La₂IrAg [P2₁/m, no. 11] by r2SCAN → average La Bader charge 1.36 e, average Ir Bader charge -1.76 e, average Ag Bader charge -0.95 e
BaNi₂V₂O₈ (barium nickel vanadate) [R3̄, no. 148] by r2SCAN+U → average Ba Bader charge 1.68 e, average Ni Bader charge 1.39 e, average V Bader charge 2.24 e, average O Bader charge -1.12 e
scheelite calcium chromate by r2SCAN → average Ca Bader charge 1.68 e, average Cr Bader charge 2.22 e, average O Bader charge -0.97 e
Ge₂AsTe₃ [Immm, no. 71] by r2SCAN+rVV10 → average Ge Bader charge 0.35 e, average As Bader charge 0.01 e, average Te Bader charge -0.24 e
Ba₂GaAl₂ [C2/m, no. 12] by r2SCAN → average Ba Bader charge 1.14 e, average Ga Bader charge -1.70 e, average Al Bader charge -0.29 e
Ca₂Pt₄GaGe₃ [P4̄m2, no. 115] by r2SCAN → average Ca Bader charge 1.46 e, average Pt Bader charge -1.11 e, average Ga Bader charge 0.57 e, average Ge Bader charge 0.32 e
CaRh₆SiP₃ [P6̄m2, no. 187] by r2SCAN → average Ca Bader charge 1.39 e, average Rh Bader charge -0.26 e, average Si Bader charge 0.90 e, average P Bader charge -0.24 e
TbCoC [P4₂/mmc, no. 131] by r2SCAN → average Tb Bader charge 1.70 e, average Co Bader charge -0.06 e, average C Bader charge -1.64 e
Cs₂Pt₃US₆ [Fmmm, no. 69] by r2SCAN+rVV10 → average Cs Bader charge 0.83 e, average Pt Bader charge 0.16 e, average U Bader charge 2.08 e, average S Bader charge -0.70 e
Ca₂Cu₃AuGe₄ [P4̄m2, no. 115] by r2SCAN → average Ca Bader charge 1.42 e, average Cu Bader charge -0.24 e, average Au Bader charge -0.86 e, average Ge Bader charge -0.31 e
AuIn₂Se [Cmc2₁, no. 36] by r2SCAN+rVV10 → average Au Bader charge -0.75 e, average In Bader charge 0.81 e, average Se Bader charge -0.88 e
C₂₈H₁₆N₄O₂S₂ [P1̄, no. 2] by r2SCAN+rVV10 → average C Bader charge 0.20 e, average H Bader charge 0.08 e, average O Bader charge -1.16 e, average N Bader charge -1.25 e, average S Bader charge 0.28 e
C₁₉H₁₅NO₅ [P1̄, no. 2] by r2SCAN+rVV10 → average C Bader charge 0.32 e, average H Bader charge 0.08 e, average O Bader charge -1.19 e, average N Bader charge -1.34 e
Ca2Y3S6 [C2/m] by r2SCAN → average Ca Bader charge 1.50 e, average Y Bader charge 1.95 e, average S Bader charge -1.47 e
YPb₃ [Pm3̄m, no. 221] by r2SCAN → average Y Bader charge 1.55 e, average Pb Bader charge -0.52 e
Na2Tc3O7 [P-1] by r2SCAN → average Na Bader charge 0.89 e, average Tc Bader charge 1.94 e, average O Bader charge -1.09 e
Co₈PdS₈ [Fm3̄m, no. 225] by r2SCAN → average Co Bader charge 0.54 e, average Pd Bader charge 0.42 e, average S Bader charge -0.59 e
olivine lithium iron arsenate by r2SCAN+U → average Li Bader charge 0.91 e, average Fe Bader charge 1.52 e, average As Bader charge 2.77 e, average O Bader charge -1.30 e
Mg4MnTe4Se [I-4] by r2SCAN+rVV10 → average Mg Bader charge 1.62 e, average Mn Bader charge 0.99 e, average Te Bader charge -1.45 e, average Se Bader charge -1.67 e
ordered Cs₀.₅K₀.₃₇₅Na₀.₁₂₅Br [R3̄m, no. 166] by r2SCAN+rVV10 → average Cs Bader charge 0.83 e, average K Bader charge 0.84 e, average Na Bader charge 0.89 e, average Br Bader charge -0.84 e
Rb₂Re₃S₆ [C2/c, no. 15] by r2SCAN → average Rb Bader charge 0.83 e, average Re Bader charge 1.00 e, average S Bader charge -0.77 e
CaMn₆SiO₁₂ [I4₁/acd, no. 142] by r2SCAN+U → average Ca Bader charge 1.59 e, average Mn Bader charge 1.85 e, average Si Bader charge 3.31 e, average O Bader charge -1.33 e
La₂Cu₃InGa₄ [P4̄m2, no. 115] by r2SCAN → average La Bader charge 1.50 e, average Cu Bader charge -0.53 e, average In Bader charge -0.11 e, average Ga Bader charge -0.32 e
Mg₅In₂Ga₂ [Cmce, no. 64] by r2SCAN → average Mg Bader charge 1.45 e, average In Bader charge -1.36 e, average Ga Bader charge -2.28 e